Calculated properties

DFT-r2SCAN gives Y2Ni6Ge3 [P-62m] a formation energy of -0.50 eV/atom.

DFT-r2SCAN predicts that KNaAgPS<sub>4</sub> [I-4, tetragonal] has a formation energy of -0.85 eV/atom.

DFT-r2SCAN gives Pd3Pt2Au3 [Immm] a formation energy of -0.04 eV/atom.

r2SCAN+rVV10 predicts that CsNiPaTe<sub>3</sub> [P2<sub>1</sub>/m, monoclinic] has a formation energy of -0.92 eV/atom.

DFT-r2SCAN gives Rb<sub>2</sub>Tl<sub>3</sub>NpO<sub>6</sub> [C2/m, monoclinic] a formation energy of -1.81 eV/atom.

r2SCAN+U predicts that SrCuPuO<sub>5</sub> [C2/c, monoclinic] has a formation energy of -2.31 eV/atom.

DFT-r2SCAN predicts that AcReH9 [P63/mmc] has a formation energy of -0.27 eV/atom.

DFT-r2SCAN predicts that Ra2SrRhO6 [Fm-3m] has a formation energy of -2.14 eV/atom.

DFT-r2SCAN gives CoNi<sub>5</sub>Cu<sub>2</sub> [I4/mmm, tetragonal] a formation energy of 0.03 eV/atom.

DFT-r2SCAN gives K<sub>2</sub>MgO<sub>2</sub> [Ibam, orthorhombic] a formation energy of -1.89 eV/atom.

DFT-r2SCAN gives BaCo<sub>2</sub>GeP [I4mm, tetragonal] a formation energy of -0.60 eV/atom.

DFT-r2SCAN gives Nb<sub>6</sub>WMo [Amm2, orthorhombic] a formation energy of -0.03 eV/atom.

r2SCAN+rVV10 predicts that Cs<sub>2</sub>AsBrCl<sub>6</sub> [Fm-3m, cubic] has a formation energy of -1.34 eV/atom.

DFT-r2SCAN predicts that La<sub>2</sub>PtCu<sub>3</sub> [Fmmm, orthorhombic] has a formation energy of -0.51 eV/atom.

DFT-r2SCAN predicts that LaYNi2Ge2 [P-3m1] has a formation energy of -0.77 eV/atom.

DFT-r2SCAN predicts that Rb2U3NpO12 [R-3m] has a formation energy of -3.15 eV/atom.

r2SCAN+rVV10 predicts that FrEuMnSe<sub>3</sub> [Cmcm, orthorhombic] has a formation energy of -1.52 eV/atom.

DFT-r2SCAN gives Ba<sub>4</sub>Zn<sub>3</sub>Ge<sub>5</sub> [P-6m2, hexagonal] a formation energy of -0.58 eV/atom.

DFT-r2SCAN gives Ra<sub>2</sub>PtScO<sub>6</sub> [Fm-3m, cubic] a formation energy of -2.42 eV/atom.

DFT-r2SCAN gives BaSrAuGe<sub>2</sub>Si [Fmmm, orthorhombic] a formation energy of -0.71 eV/atom.

DFT-r2SCAN predicts that BaZrWO<sub>6</sub> [P-31c, trigonal] has a formation energy of -3.07 eV/atom.

r2SCAN+rVV10 predicts that YMnB [P4/nmm] has a formation energy of -0.33 eV/atom.

DFT-r2SCAN predicts that Sc3AgN [Imma] has a formation energy of -1.02 eV/atom.

DFT-r2SCAN predicts that La<sub>4</sub>Rh<sub>2</sub>Sn [Cc, monoclinic] has a formation energy of -0.75 eV/atom.

DFT-r2SCAN gives Ca4SnS5 [I4] a formation energy of -2.03 eV/atom.

DFT-r2SCAN gives AgF<sub>3</sub> [Pnma, orthorhombic] a formation energy of -1.17 eV/atom.

r2SCAN+rVV10 predicts that Ba<sub>2</sub>ZrSeS<sub>3</sub> [Immm, orthorhombic] has a formation energy of -2.15 eV/atom.

DFT-r2SCAN gives Zr<sub>4</sub>FeZn [P4/mcc, tetragonal] a formation energy of -0.10 eV/atom.

DFT-r2SCAN predicts that SrPt<sub>2</sub>SnSb [P2<sub>1</sub>/m, monoclinic] has a formation energy of -0.85 eV/atom.

DFT-r2SCAN predicts that Ba2Pd6AlGe [C2/m] has a formation energy of -0.66 eV/atom.

DFT-r2SCAN predicts that Zr<sub>2</sub>Ni<sub>6</sub>Al [P-3m1, trigonal] has a formation energy of -0.44 eV/atom.

DFT-r2SCAN predicts that KPbPdF6 [Imma] has a formation energy of -2.21 eV/atom.